Simulation summary

Task: estimate the DFT (r2SCAN) result for intermetallic MgHf3Pd12 (space group P4/mmm) (remark: doubtful).
Answer: density of states within about 0.4 eV of the Fermi level 0.357 states/eV per atom

Q: What does TM give for intermetallic La9ScSn2 (space group P4/mmm)?
A: The density of states within about 0.4 eV of the Fermi level is 1.248 states/eV per atom.

Q: What does DFT (PBEsol) give for intermetallic Y2AuZn (space group Fm-3m)?
A: The density of states within about 0.4 eV of the Fermi level is 0.778 states/eV per atom.

Q: What does MS1 give for Ge substituting for C in LuB2C (space group Pbam) (1 in 8)?
A: The density of states within about 0.4 eV of the Fermi level is 0.179 states/eV per atom.

Task: estimate the rVV10 result for a neutral missing In atom (next to 1 Ga, 7 In and 5 Mg) in intermetallic Mg6In8Ga (space group R-3) (30-atom cell).
Answer: density of states within about 0.4 eV of the Fermi level 0.424 states/eV per atom

Task: estimate the SCAN result for WAlO4 (space group Cmmm).
Answer: density of states within about 0.4 eV of the Fermi level 0.158 states/eV per atom

Task: estimate the DFT (r2SCAN) result for Zn substituting for Al (site 1 of 4) in Co5Cu2Al7 (space group P4/mmm) (14.3% Zn).
Answer: density of states within about 0.4 eV of the Fermi level 0.369 states/eV per atom

Task: estimate the GFN1-xTB (tight binding) result for a Bi atom occupying a Zr lattice site in zirconium tungsten molybdenum sulfide (ZrWMo2S8) (space group P3m1) (1 in 4) (remark: doubtful: it relaxed to a cell whose proportions differ from the given one's by over 8%).
Answer: density of states within about 0.4 eV of the Fermi level 0.115 states/eV per atom

Task: estimate the MS0 result for a Ga atom occupying a Sn lattice site (site 1 of 2) in intermetallic MoPd12Sn3 (space group P4/mmm) (1 in 6).
Answer: density of states within about 0.4 eV of the Fermi level 0.427 states/eV per atom, spin polarisation near the Fermi level 19.66 %, net spin moment of the cell 2.147 μB and largest spin moment on one atom 0.942 μB

Q: What does DFT (r2SCAN) give for a neutral Zn-on-Hf antisite in intermetallic ScHfZn2 (space group P4/mmm) (32-atom cell)?
A: The density of states within about 0.4 eV of the Fermi level is 0.655 states/eV per atom.

Q: What does DFT (r2SCAN) give for C substituting for N (site 1 of 8) in ZrTiN2 (space group P4mm) (6.25% C)?
A: The density of states within about 0.4 eV of the Fermi level is 0.393 states/eV per atom.

Q: What does DFT (PBEsol) give for a neutral Ta-on-Ni antisite (12-fold site) in TaNi7As2 (space group I4/mmm) (50-atom cell)?
A: The density of states within about 0.4 eV of the Fermi level is 0.614 states/eV per atom.